| formula | symmetry | theory | result |
|---|---|---|---|
| orthorhombic Mg$_{8}$Au$_{2}$In$_{3}$ | No. 65 | r²SCAN | formation enthalpy -0.27 eV atom⁻¹ |
| tetragonal TiAgZn$_{6}$ | No. 123 | r²SCAN | shear modulus G 48.2 GPa; elastic modulus 125 GPa; Poisson coefficient 0.30; density 7.73 g/cm^3; bulk modulus B 105 GPa; A^U 0.80 |